{"compound": "CdIn2Sn2Se2S6", "space_group": "Imm2", "method": "r2SCAN+rVV10", "B_0 [GPa]": 57}
{"compound": "AlCrO3", "space_group": "R-3", "method": "r2SCAN meta-GGA", "shear elastic modulus [GPa]": 140, "modulus of elasticity [GPa]": 353}
{"compound": "NaTi3O2N2 (0001) surface", "space_group": "R-3m", "system": "slab: large", "method": "the study of adsorption in BEEF-vdW (on RPBE's structures)", "BEEF-vdW ensemble spread in ΔE_ads(CO) [eV]": 0.11}
{"compound": "La12IrNb3O28", "space_group": "Pm", "method": "HSE06 hybrid DFT", "volume per atom [Å3/atom]": 15}